First-principles data

At the DFT-HSE06 level, Cu3GeS4 (space group I-42m) (on the lattice of Ag3GeS4) shows a D(E) averaged from about 0.2 eV below to about 0.2 eV above E_F of 0.756 states/eV per atom.

At the DFT-r2SCAN level, ordered W₀.₈Mo₀.₂ (space group No. 12) shows a D(E) averaged from about 0.2 eV below to about 0.2 eV above E_F of 0.422 states/eV per atom, an intraband plasma frequency ω_p (isotropic average) of 7.575 eV and an orientationally averaged ρλ figure of merit of 8.209 10⁻¹⁶ Ω m².